Computed values

heavily Cd-doped GaAlAs2 (P-4m2) with 6.25% substitution on the Ga sublattice (6.8×10²⁰ cm⁻³), non-SOC calculation, ordered alloy host at its undoped r2SCAN lattice constants, periodic neutral impurity array by LAK on r²SCAN geometries (remark: not checked against measurements) => conduction valley offset ΔEΓ from the band edge (undoped host) 0.143 eV, change in Γ-valley energy upon doping, measured from the conduction band edge 0.043 eV, undoped-host energy of the Γ–M conduction valley 0.94 of the way from Γ toward M, measured from the CBM 0.248 eV, variation with doping of Ec − E_CBM for the valley at 0.94 of the way from Γ to M 0.010 eV
heavily Zn-doped GaAlAs2 (P-4m2) with 6.25% substitution on the Al sublattice (6.8×10²⁰ cm⁻³), non-SOC calculation, ordered alloy host at its undoped r2SCAN lattice constants, periodic neutral impurity array by LAK on r²SCAN geometries (remark: not checked against measurements) => conduction valley offset ΔEΓ from the band edge (undoped host) 0.143 eV, change in Γ-valley energy upon doping, measured from the conduction band edge -0.004 eV, undoped-host energy of the Γ–M conduction valley 0.94 of the way from Γ toward M, measured from the CBM 0.248 eV, variation with doping of Ec − E_CBM for the valley at 0.94 of the way from Γ to M 0.023 eV